First-principles data

Formula; Symmetry; Case; Method; Substitutional energy [eV]
Sc5Sb3S; P-31m, #162; Cl atom occupying a S lattice site, 1/6 substitution; PET-OMat-S (machine-learned potential); 0.81
magnesium indium selenide; I-4, #82; Te atom occupying a Se lattice site, 1/20 substitution; PET-OMat-S (machine-learned potential); 0.49
La2IrRhP2O2; P-4m2; In substituting for Rh, 1 in 4; hybrid DFT (HSE06); 3.62
tantalum(III) nitride; P-62m, #189; Zn atom occupying a Ta lattice site (6-fold site), 1/18 substitution; DFT (r2SCAN); 3.90